3C-SiC, (110) surface plane, 7.7 Å thick hydrogen-passivated film
functional: DFT (r2SCAN)
computed VBM–CBM gap: 2.47 eV
observed: bulk SiC (3C, F-43m): band gap 2.36 eV (298 K)

Si2GeSn in R3m, (11-20) surface plane, 4.1 Å thick hydrogen-passivated film
functional: revPBE
computed VBM–CBM gap: 2.06 eV

Sb2SSeTe in R3m, freestanding sheet, 3-layer stack
functional: DFT (LDA)
computed VBM–CBM gap: 0.18 eV

ZnSiN2 in R3m, (11-20) surface plane, thickness t = 6.1 Å
functional: HSE06@PBE
computed VBM–CBM gap: 2.83 eV

Ti3CN2 in I4/mmm
functional: DFT (r2SCAN)
computed VBM–CBM gap: 0.00 eV

MoSeTe in P63mc, freestanding sheet, 3-layer stack
functional: HSE06@PBE
computed VBM–CBM gap: 0.61 eV

AlCl3 (aluminum chloride) in C2/m, freestanding sheet, 4-layer stack
functional: HSE06@PBE
computed VBM–CBM gap: 6.73 eV

Cs3RbBr2I2 in R-3m, (10-10) surface, 7.4 Å film
functional: DFT-PBEsol
computed VBM–CBM gap: 2.96 eV